Computed values

MgHgZn4O6 in Cm, No. 8 was studied in AM05, where its CBM effective mass equals 0.12 m_e.
Within MACE-MPA-0 (machine-learned potential), antifluorite potassium hexachloroplatinate (111) (11.5 Å thick film) is found to have a surface energy per unit area of 0.06 J/m².
ZB indium phosphide (110) (16.6 Å thick film) was studied in SevenNet-0+D3(BJ) (machine-learned potential), where its surface energy per unit area equals 0.75 J/m². As measured, the (110) surface of InP (F-43m) has a surface energy of 0.86 J/m² (single crystal, (110) face, indentation bend fracture).
Within LDA, a neutral vacancy on the Si sublattice (V(Si)) (site 3 of 3) in SnSi3CGe3 in P1, No. 1 (32-atom simulation cell) is found to have a calculated highest occupied to lowest unoccupied eigenvalue gap of 0.000 eV.
Within PBEsol, N at the O position (N(O)) (3-fold site) in polar orthorhombic zirconia (1 of 16 replaced) is found to have a substitution energy of 5.29 eV.
Within MACE-MPA-0+D3(BJ) (machine-learned potential), a (11-20)-oriented surface of hafnium carbide (HfC) in P6_3mc, No. 186 (3.8 Å thick film) is found to have a surface energy per unit area of 2.18 J/m². When HfC (phase not stated) is measured, the mean surface energy is 2.13 J/m² (1723 K, multiphase equilibrium).
Cu2InAlSe4 (11-20) in P-3m1, No. 164 (3.9 Å thick film) was studied in PBE, where its ionization potential (IP) equals 5.70 eV.
N at the O position (N(O)) (site 1 of 2) in ordered Sn0.5Si0.5O2 in C222_1, No. 20 (1 of 16 replaced) was studied in r2SCAN, where its calculated highest occupied to lowest unoccupied eigenvalue gap equals 1.902 eV.
C at the B position (C(B)) in AlB2-type niobium diboride in P6/mmm, No. 191 (25% C doping, +1.2% biaxial strain in the (0001) plane) was studied in r2SCAN, where its density of states within about 0.4 eV of the Fermi energy equals 0.381 states/eV per atom.
Ga substituting for Ge (site 4 of 4) in Ge4SiC in P3m1 (1 in 16) was studied in PBE, where its lattice constant a equals 3.769 Å, its c lattice constant equals 9.411 Å, its average nearest-neighbor distance at the 4-coordinate dopant site equals 2.415 Å and its change in average atomic volume equals -0.259 %.
hcp zinc (10-10) (9.1 Å thick film) was studied in PBE+D4 (remark: doubtful: it includes the strain energy of another functional's geometry), where its surface energy per unit area equals 0.99 J/m². Measurements on Zn (P63/mmc) find a mean surface energy of 0.83 J/m² (at melting point).
Sn4S6TeSe in R3m, No. 160 was studied in LDA (remark: doubtful: it includes the strain energy of another functional's geometry), where its formation enthalpy equals -0.42 eV/atom.
Within LDA, P at the C position (P(C)) in Si3C in P3m1, No. 156 (25% P substitution) is found to have a density of states within about 0.4 eV of the Fermi energy of 0.186 states/eV per atom.
A sheet of 3R-molybdenum diselenide (3 layers thick) was studied in WC (remark: doubtful), where its ionization potential (IP) equals 4.87 eV.
Within PBE+D3(BJ), a neutral vacancy on the Ni sublattice (V(Ni)) in 1T-nickel ditelluride in P-3m1, No. 164 (supercell size: 27 atoms, chemical potential limit: Te-rich) is found to have an E_f of 0.49 eV.
Within PBEsol, a neutral vacancy on the Zr sublattice (V(Zr)) in pyrochlore yttrium zirconate (44-atom simulation cell) is found to have a net spin magnetisation per cell of 4 Bohr magnetons and a largest local magnetic moment (spin contribution) of 0.487 Bohr magnetons.